DFT results

Within DFT-HSE06, a nearest-neighbor F_C–O_i pair in 4H-carborundum is found to have a defect magnetic moment μ in the q = +1 state of 0 μ_B and a defect magnetic moment μ in the q = 0 state of 1 μ_B. A nearest-neighbor S_O–H_i pair in m-hafnium(IV) oxide was studied in DFT-HSE06 (remark: S_O–H_i(+5) may not be converged; a level of S_O–H_i may be missing), where its defect magnetic moment μ in the q = +5 state equals 0 μ_B. Within DFT-HSE06, Ge on C's site next to Si on C's site in C in Fd-3m is found to have a defect magnetic moment μ in the q = +1 state of 1 μ_B and a defect magnetic moment μ in the q = 0 state of 0 μ_B. Al on Si's site next to Pt on Si's site in diamond cubic Si in Fd-3m was studied in DFT-HSE06 (remark: another spin is within 0.1 eV), where its defect magnetic moment μ in the q = -1 state equals 0 μ_B. Within DFT-HSE06, a nearest-neighbor Li_Zn–F_i pair in InGaZnO4 (indium gallium zinc oxide) in P2/m, #10 (ordered alloy structure) (remark: Li_Zn–F_i(0) can rearrange into a lower defect; Li_Zn–F_i can rearrange into a lower defect) is found to have a defect magnetic moment μ in the q = 0 state of 2 μ_B. A nearest-neighbor B_Al–Zr_Al pair in AlN (aluminium nitride) was studied in DFT-HSE06 (remark: some electrons of B_Al–Zr_Al(-2) may be the host's own), where its defect magnetic moment μ in the q = -2 state equals 1 μ_B. Within DFT-HSE06, a nearest-neighbor S_As–Te_As pair in GaAs (gallium monoarsenide) (remark: the host may rearrange around S_As–Te_As(0)) is found to have a defect magnetic moment μ in the q = 0 state of 0 μ_B. Within DFT-HSE06, a nearest-neighbor Ga_Zr–La_Zr pair in m-zirconium(IV) oxide (remark: the host may rearrange around Ga_Zr–La_Zr(+1); a lower state of Ga_Zr–La_Zr(+1) may be missing) is found to have a defect magnetic moment μ in the q = +1 state of 1 μ_B. Within DFT-HSE06, a nearest-neighbor F_O–V_Mg pair in MgO (magnesium monoxide) is found to have a defect magnetic moment μ in the q = +1 state of 2 μ_B, a defect magnetic moment μ in the q = 0 state of 1 μ_B and a defect magnetic moment μ in the q = -1 state of 0 μ_B. Within DFT-HSE06, Be on Ga's site next to Zn on Ga's site in β-Ga2O3 in C2/m is found to have a defect magnetic moment μ in the q = 0 state of 0 μ_B, a defect magnetic moment μ in the q = -1 state of 1 μ_B and a defect magnetic moment μ in the q = -2 state of 0 μ_B. A nearest-neighbor Hf_Si–N_O pair in α-quartz silicon(IV) oxide was studied in DFT-HSE06 (remark: the host may rearrange around Hf_Si–N_O(+4); Hf_Si–N_O(+4) may not be converged), where its defect magnetic moment μ in the q = +4 state equals 1 μ_B. N on P's site next to O on P's site in zinc-blende InP in F-43m was studied in DFT-HSE06, where its defect magnetic moment μ in the q = +1 state equals 0 μ_B, its defect magnetic moment μ in the q = 0 state equals 1 μ_B and its defect magnetic moment μ in the q = -1 state equals 0 μ_B. Within DFT-HSE06, a nearest-neighbor F_O–Sr_Hf pair in HfZrO4 (hafnium zirconate) in Pc, #7 (ordered alloy structure) (remark: the host may rearrange around F_O–Sr_Hf(+1)) is found to have a defect magnetic moment μ in the q = +1 state of 0 μ_B. Within DFT-HSE06, a nearest-neighbor La_Ca–H_i pair in CaF2 (calcium difluoride) in Fm-3m, #225 (remark: La_Ca–H_i(+2) is lower with its parts further apart) is found to have a defect magnetic moment μ in the q = +2 state of 0 μ_B. A nearest-neighbor Be_Al–Be_Al pair in AlAs (aluminium arsenide) was studied in DFT-HSE06, where its defect magnetic moment μ in the q = 0 state equals 0 μ_B, its defect magnetic moment μ in the q = -1 state equals 1 μ_B and its defect magnetic moment μ in the q = -2 state equals 0 μ_B. B on Si's site next to B on Si's site in β-Si3N4 in P63/m was studied in DFT-HSE06, where its defect magnetic moment μ in the q = -1 state equals 1 μ_B and its defect magnetic moment μ in the q = -2 state equals 0 μ_B. A nearest-neighbor S_N–H_i pair in c-boron nitride was studied in DFT-HSE06, where its defect magnetic moment μ in the q = 0 state equals 0 μ_B. Al on Ga's site next to interstitial N in wurtzite GaN in P63mc was studied in DFT-HSE06, where its defect magnetic moment μ in the q = +3 state equals 0 μ_B, its defect magnetic moment μ in the q = +2 state equals 1 μ_B, its defect magnetic moment μ in the q = +1 state equals 2 μ_B, its defect magnetic moment μ in the q = 0 state equals 1 μ_B and its defect magnetic moment μ in the q = -1 state equals 0 μ_B. Within DFT-HSE06, a nearest-neighbor Ag_Zn–Li_i pair in ZnO (zinc monoxide) is found to have a defect magnetic moment μ in the q = +1 state of 1 μ_B and a defect magnetic moment μ in the q = 0 state of 0 μ_B. I on Te's site next to a vacancy of Cd in zinc-blende CdTe in F-43m was studied in DFT-HSE06, where its defect magnetic moment μ in the q = +1 state equals 0 μ_B and its defect magnetic moment μ in the q = -1 state equals 0 μ_B. Within DFT-HSE06, a nearest-neighbor Cl_O–Zr_Al pair in α-aluminum(III) oxide in R-3c, #167 (remark: another spin is within 0.1 eV) is found to have a defect magnetic moment μ in the q = 0 state of 2 μ_B. Within DFT-HSE06, Zn vacancy in zinc-blende ZnSe in F-43m (remark: the host may rearrange around v_Zn(+1)) is found to have a defect magnetic moment μ in the q = +1 state of 1 μ_B. Within DFT-HSE06, a nearest-neighbor Al_Si–F_O pair in HfSiO4 (hafnium(IV) silicate) in I4_1/amd, #141 (remark: Al_Si–F_O(-2) has rearranged away from the named sites; the host may rearrange around Al_Si–F_O(-2)) is found to have a defect magnetic moment μ in the q = -2 state of 0 μ_B. A nearest-neighbor Ta_Mo–V_Mo pair in 2H-moly disulfide was studied in DFT-HSE06 (remark: another spin is within 0.1 eV), where its defect magnetic moment μ in the q = 0 state equals 1 μ_B, its defect magnetic moment μ in the q = -1 state equals 0 μ_B and its defect magnetic moment μ in the q = -2 state equals 1 μ_B.